Simulation summary

At the DFT-r2SCAN level, a tellurium-for-bromine substitution (TeBr) in orthorhombic Sc2S2BrI [Pmm2, No. 25] (1 in 4) shows a total magnetization of the cell of 1 Bohr magnetons and a largest atomic spin magnetic moment of 0.443 Bohr magnetons.
At the MS0 level, a neutral fluorine interstitial (F_i) in monoclinic Hf2TiGeO8 [P2/m, No. 10] (24-atom cell) shows a total magnetization of the cell of 1 Bohr magnetons and a largest atomic spin magnetic moment of 0.325 Bohr magnetons.
According to DFT-r2SCAN, Cd6Zn2S2AsSe5 [P3m1] (far pair) (remark: doubtful: the moment doesn't fit the electron count, so bands are partly filled on this k-mesh) has a total magnetization of the cell of 1.556 Bohr magnetons and a largest atomic spin magnetic moment of 0.281 Bohr magnetons.
According to TASK, O substituting for Cl in rock-salt KCl [Fm-3m] (25% O) has a total magnetization of the cell of 1 Bohr magnetons and a largest atomic spin magnetic moment of 0.599 Bohr magnetons.
At the DFT-r2SCAN level, N substituting for O (site 2 of 8) in Na3HS2O8 [P21/c] (1 in 32) shows a total magnetization of the cell of 1 Bohr magnetons and a largest atomic spin magnetic moment of 0.298 Bohr magnetons.
At the rVV10 level, a tantalum-for-indium substitution (TaIn) in beta-InSe [P6_3/mmc, No. 194] (1 in 16) (remark: doubtful) shows a total magnetization of the cell of 0.444 Bohr magnetons and a largest atomic spin magnetic moment of 0.189 Bohr magnetons.
At the r2SCAN+rVV10 level, N substituting for O (site 2 of 4) in Sc2ZnO4 [R3m] (1 in 16) shows a total magnetization of the cell of 1 Bohr magnetons and a largest atomic spin magnetic moment of 0.614 Bohr magnetons.
At the DFT-PBEsol level, a gallium-for-germanium substitution (GaGe) in tetragonal Li2BaGeO4 [I-42m, No. 121] (25% Ga) (remark: doubtful: the moment doesn't fit the electron count, so bands are partly filled on this k-mesh) shows a total magnetization of the cell of 0.811 Bohr magnetons and a largest atomic spin magnetic moment of 0.140 Bohr magnetons.
At the DFT-r2SCAN level, Sn substituting for Sb (site 2 of 5) in In4Ga4As3Sb5 [Pmm2] (1 in 10) (remark: doubtful) shows a total magnetization of the cell of 0.111 Bohr magnetons and a largest atomic spin magnetic moment of 0.012 Bohr magnetons.
At the DFT (LDA) level, a neutral Al interstitial in SrCaAl4O8 [Imm2] (42-atom cell) shows a total magnetization of the cell of 1 Bohr magnetons and a largest atomic spin magnetic moment of 0.431 Bohr magnetons.
According to mBEEF, a barium-for-potassium substitution (BaK) in trigonal K2NaRhH6 [P-3m1, No. 164] (1 in 12) (remark: doubtful) has a total magnetization of the cell of 0.327 Bohr magnetons and a largest atomic spin magnetic moment of 0.033 Bohr magnetons.
At the DFT (LDA) level, a neutral Li interstitial in Ba3InS4Cl [I4/mcm] (36-atom cell) (remark: doubtful: the run may have ended in a false, metastable or unconverged electronic or spin state) shows a total magnetization of the cell of 0.000 Bohr magnetons and a largest atomic spin magnetic moment of 0.000 Bohr magnetons.
According to DFT-PBEsol, a rhenium-for-ruthenium substitution (ReRu) in rhombohedral Na4RuH6 [R-3c, No. 167] (1 in 4) has a total magnetization of the cell of 1 Bohr magnetons and a largest atomic spin magnetic moment of 0.407 Bohr magnetons.
According to r2SCAN+rVV10, a neutral barium vacancy (VBa) (site 2 of 2) in orthorhombic Ba3Ti2PbO9 [Amm2, No. 38] (30-atom cell) has a total magnetization of the cell of 1.972 Bohr magnetons and a largest atomic spin magnetic moment of 0.410 Bohr magnetons.
At the DFT-PBEsol level, a neutral nitrogen vacancy (VN) in tetragonal Al3BN2P2 [P-4m2, No. 115] (64-atom cell) shows a total magnetization of the cell of 0.955 Bohr magnetons.
According to OFR2, a phosphorus-for-oxygen substitution (PO) (3-fold site) in monoclinic HfMo2O8 [C2/c, No. 15] (1 in 32) has a total magnetization of the cell of 1 Bohr magnetons and a largest atomic spin magnetic moment of 0.341 Bohr magnetons.
At the TASK level, Al substituting for W in WO3 [P-421m] (1 in 8) shows a total magnetization of the cell of 3 Bohr magnetons and a largest atomic spin magnetic moment of 1.088 Bohr magnetons.
At the LMBJ level, As substituting for S (next to 3 Pb and 2 Sn) in Pb3SnS4 [Amm2] (1 in 12) shows a total magnetization of the cell of 0.926 Bohr magnetons and a largest atomic spin magnetic moment of 0.155 Bohr magnetons.
According to HISS, an iodine-for-selenium substitution (ISe) in tetragonal NpSbSe [P4/nmm, No. 129] (1 in 8) has a total magnetization of the cell of 31.55 Bohr magnetons and a largest atomic spin magnetic moment of 3.781 Bohr magnetons.
According to DFT-HSE06, a neutral Rh-on-Co antisite in Rh3Co [P63/mmc] (24-atom cell) (remark: doubtful: the run may have ended in a false, metastable or unconverged electronic or spin state) has a total magnetization of the cell of 23.77 Bohr magnetons.
According to DFT-PBEsol, a bromine-for-sulfur substitution (BrS) (site 6 of 8) in trigonal HfSn2PtS8 [P3m1, No. 156] (1 in 24) (remark: doubtful) has a total magnetization of the cell of 0.000 Bohr magnetons and a largest atomic spin magnetic moment of 0.000 Bohr magnetons.
According to OFR2, a chromium-for-antimony substitution (CrSb) in rhombohedral SnSb2Te4 [R-3m, No. 166] (1 in 8) has a total magnetization of the cell of 2.999 Bohr magnetons and a largest atomic spin magnetic moment of 3.200 Bohr magnetons.
At the OFR2 level, a hafnium-for-niobium substitution (HfNb) in cubic Sr2CoNbO6 [Fm-3m, No. 225] (1 in 4) (remark: doubtful: the cell isn't fully relaxed) shows a total magnetization of the cell of 1 Bohr magnetons and a largest atomic spin magnetic moment of 0.234 Bohr magnetons.
According to N12, a chromium-for-indium substitution (CrIn) in epsilon-In2S3 (1 in 12) has a total magnetization of the cell of 2.994 Bohr magnetons and a largest atomic spin magnetic moment of 2.685 Bohr magnetons.